First-principles data

Task: estimate the harmonic transition-state theory on optB88-vdW//rev-vdW-DF2 result for the reaction MoCp2Cl2* → Mo(cyclo[CCHCHCHCH])CpCl2* + H* on Mo(110) precovered with 1.7 (Cp) per nm² (1.75 nm² of surface per periodic cell) (remark: the same calculation in rev-vdW-DF2 missed its lab check on clean surfaces' barriers; an adsorbed state may be short-lived; the barrier may be too low, as DFT didn't follow the whole path; may be too fast, as any rise to the separated fragments isn't counted).
Answer: 200 °C forward rate constant, log10(k/s⁻¹) 10.3, 300 °C forward rate constant, log10(k/s⁻¹) 10.7 and 400 °C forward rate constant, log10(k/s⁻¹) 11.1

Task: estimate the harmonic transition-state theory on optB88-vdW//rev-vdW-DF2 result for the reaction Ir(cyclo[CH2CH2CHCHCH2CHCHCH])(EtCp)* → Ir(EtCp)* + cyclo[CH2CH2CHCHCH2CHCHCH]* on Ir(100) (remark: the same calculation in rev-vdW-DF2 missed its lab check on barriers; an adsorbate's ring lies on the surface, and has nearly left its metal; DFT didn't follow the whole path).
Answer: 200 °C forward rate constant, log10(k/s⁻¹) -0.2, 300 °C forward rate constant, log10(k/s⁻¹) 2.2 and 400 °C forward rate constant, log10(k/s⁻¹) 3.8

Task: estimate the harmonic transition-state theory on RPBE//rev-vdW-DF2 result for N2H4* → 2 NH2* on Cl-precovered Ru(0001) (5.9 Cl/nm²) (1.02 nm² cell).
Answer: 200 °C forward rate constant, log10(k/s⁻¹) 8.4, 300 °C forward rate constant, log10(k/s⁻¹) 9.3, 400 °C forward rate constant, log10(k/s⁻¹) 9.9 and lg(k_rev/s⁻¹) at 300 °C, site-normalised, unit coverages -0.2

Q: What does harmonic transition-state theory on rev-vdW-DF2 give for Rh(CH2CHCH2)(CO)2(ads) → Rh(CH2CHCH2)(CO)(ads) + CO(ads) on O-covered Rh(211), initial O coverage 7.5 atoms nm⁻² (1.07 nm² of surface per periodic cell) (remark: this method missed its lab check on clean surfaces' barriers; the layer rearranges into a higher form than its reference, and a lower one may exist; may be too fast, as any rise to the separated fragments isn't counted)?
A: The 200 °C forward rate constant, log10(k/s⁻¹) is 10.3, the 300 °C forward rate constant, log10(k/s⁻¹) is 10.8, the 400 °C forward rate constant, log10(k/s⁻¹) is 11.3 and the log10(reaction probability per collision from the gas) at 300 °C, site blocking by the layer ignored is 0.0.

Task: estimate the harmonic transition-state theory on RPBE//rev-vdW-DF2 result for the reaction Hf(N(CH3)2)2(NH3)(Cp)* → Hf(HN(CH3)2)(N(CH3)2)(NH2)(Cp)* on Hf/N-terminated HfN(100) (remark: a much lower path may exist; further bonds break past the saddle).
Answer: 200 °C forward rate constant, log10(k/s⁻¹) 2.4, 300 °C forward rate constant, log10(k/s⁻¹) 4.3, 400 °C forward rate constant, log10(k/s⁻¹) 5.6 and log10 of the reverse rate coefficient in s⁻¹ at 300 °C -2.7

Task: estimate the harmonic transition-state theory on RPBE//rev-vdW-DF2 result for the CC(O)CC(CF3)O* → CCCC(CF3)O* + O* step on a θ-CuAl2(101) slab with mixed Al/Cu termination (remark: the surface itself rearranges).
Answer: 200 °C forward rate constant, log10(k/s⁻¹) 4.2, 300 °C forward rate constant, log10(k/s⁻¹) 5.9, 400 °C forward rate constant, log10(k/s⁻¹) 7.0 and lg(k_rev/s⁻¹) at 300 °C, site-normalised, unit coverages -1.7

Task: estimate the harmonic transition-state theory on optB88-vdW//rev-vdW-DF2 result for Ni(CH2CHCH2)2* → Ni(CH2CHCH2)(CH2CCH2)* + H* over Ni-terminated δ-Ni2Si(100) (axes b < a < c) in the presence of 5.7 Cl per nm² (1.05 nm² of surface per periodic cell) (remark: the same calculation in rev-vdW-DF2 missed its lab check on clean surfaces' barriers; the layer rearranges into a higher form than its reference, and a lower one may exist; DFT didn't follow the whole path; may be too fast, as any rise to the separated fragments isn't counted).
Answer: 200 °C forward rate constant, log10(k/s⁻¹) 2.4, 300 °C forward rate constant, log10(k/s⁻¹) 4.3, 400 °C forward rate constant, log10(k/s⁻¹) 5.6 and log10(reaction probability per collision from the gas) at 300 °C, site blocking by the layer ignored -0.4

Q: What does harmonic transition-state theory on RPBE//rev-vdW-DF2 give for the reaction AlCpI2* → AlCpI* + I* on Al-terminated NiAl(100) (remark: an adsorbate's ring lies on the surface, and has nearly left its metal)?
A: The 200 °C forward rate constant, log10(k/s⁻¹) is 11.6, the 300 °C forward rate constant, log10(k/s⁻¹) is 11.7, the 400 °C forward rate constant, log10(k/s⁻¹) is 11.8 and the lg(k_rev/s⁻¹) at 300 °C, site-normalised, unit coverages is 8.8.